Simulation summary

amorphous InGaZnO$_4$ cooled from the melt at 270 K/ps, O atom (bonded to 1 In and 2 Zn; 2.75 Å from the defect) at an O vacancy holding one H (charge -1; as H on metal; the missing O was bonded to 1 In, 1 Ga and 2 Zn; nearest metals Ga at 1.7 Å, Zn at 1.9 Å, In at 2.1 Å, Zn at 2.2 Å and Zn at 3.4 Å); DFT (r2SCAN) (remark: not checked against measurements; a learned potential made the glass; metals trap two of the electrons, and in HSE06 such forms are almost never as stable as charge +1; without the cell's charged background, about 0.2 eV higher per unit of positive charge; with the core hole its sign may differ); initial-state O 1s binding-energy shift (relative to its element's mean in the defect-free film) -0.59 eV; initial-state O 1s binding-energy shift (relative to the same atom without the defect) -0.13 eV
amorphous Ga$_2$O$_3$, O atom (bonded to 3 Ga; 3.43 Å from the defect) at an O vacancy (charge +2; the missing O was bonded to 3 Ga; nearest metals Ga at 1.8 Å, Ga at 2.5 Å, Ga at 2.5 Å, Ga at 2.5 Å and Ga at 3.1 Å); DFT (r2SCAN) (remark: not checked against measurements; a learned potential made the glass; includes a lasting rearrangement of the glass; without the cell's charged background, about 0.2 eV higher per unit of positive charge; with the core hole its sign may differ); initial-state O 1s binding-energy shift (relative to its element's mean in the defect-free film) 0.36 eV; initial-state O 1s binding-energy shift (relative to the same atom without the defect) 0.14 eV
amorphous In-Zn oxide (In:Zn = 2:1), O atom (bonded to 3 In and 1 Zn; 2.89 Å from the defect) at an O vacancy holding one H (charge -1; as H on metal; the missing O was bonded to 3 In; nearest metals In at 1.7 Å, In at 2.3 Å, In at 2.5 Å, In at 3.0 Å and In at 3.0 Å); DFT (r2SCAN) (remark: not checked against measurements; a learned potential made the glass; the structure isn't a minimum in HSE06; it may ionize in a larger cell; metals trap two of the electrons, and in HSE06 such forms are almost never as stable as charge +1; without the cell's charged background, about 0.2 eV higher per unit of positive charge; with the core hole its sign may differ); initial-state O 1s binding-energy shift (relative to its element's mean in the defect-free film) 0.45 eV; initial-state O 1s binding-energy shift (relative to the same atom without the defect) 0.18 eV
gallium zinc oxide (amorphous, 1 Ga per 2 Zn), O atom (neighbours Ga at 1.82 Å (which has 4 O), Zn at 1.92 Å (4 O), Zn at 1.94 Å (4 O)), defect-free, quenched sample 3; DFT (r2SCAN) (remark: not checked against measurements; a learned potential made the glass); initial-state O 1s binding-energy shift (relative to its element's mean in the defect-free film) -0.63 eV